Simulation summary

oxygen at a Σ3 (110) twist grain boundary in body-centered cubic molybdenum, interstitially segregated, 1.19 solute atoms per square nanometre by LAK + Landauer transport (remark: the same calculation in r2SCAN missed its lab check on pure metals' clean boundaries; may not be converged) => excess specific resistance relative to the clean boundary 0.106 fΩ m², Sharvin-corrected specific resistance 0.897 fΩ m², mean electron reflectivity 49.9 %, ballistic Landauer conductance per unit area 0.5566 ×10¹⁵ S/m²
Zn at the Σ5 (210)[001] symmetric tilt grain boundary of Cu (fcc), substitutional at Cu site, 7.0 solute atoms/nm² by r2SCAN + Landauer transport (remark: this method missed its lab check on pure metals' clean boundaries; may not be converged) => excess specific resistance relative to the clean boundary -0.003 fΩ m², Sharvin-corrected specific resistance 0.138 fΩ m², mean electron reflectivity 13.8 %, ballistic Landauer conductance per unit area 0.9975 ×10¹⁵ S/m²
C substituting for Si at the Σ3 (112)[1-10] symmetric tilt grain boundary in fluorite CoSi2, areal solute density 0.96 atoms/nm² by r2SCAN + Landauer transport (remark: this method missed its lab check on pure metals' clean boundaries; may not be converged) => excess specific resistance relative to the clean boundary 0.15 fΩ m², Sharvin-corrected specific resistance 1.86 fΩ m², mean electron reflectivity 60.1 %, ballistic Landauer conductance per unit area 0.3233 ×10¹⁵ S/m²
interstitial O at the asymmetric 52.2° grain boundary (3 -4 0)/(2 -11 10) (Σ75) in CsCl-type RuAl, site ranked 115 of 127 from the most stable by a learned potential, 0.75 solute atoms per nm² by LAK + Landauer transport (remark: the same calculation in r2SCAN missed its lab check on pure metals' clean boundaries) => excess specific resistance relative to the clean boundary 0.201 fΩ m², Sharvin-corrected specific resistance 1.61 fΩ m², mean probability of electron backscattering into the (3 -4 0) grain for incidence from that grain 68.5 %, mean probability of electron backscattering into the (2 -11 10) grain for incidence from that grain 68.7 %, ballistic Landauer conductance per unit area 0.4253 ×10¹⁵ S/m²